Computed values

compound; space group; theory; minimum optical phonon frequency ω_min at the Γ point (imaginary modes negative) [cm⁻¹]
Pb2SnTiO6; P4/mmm; MACE-MPA-0 (machine-learned potential); -235.6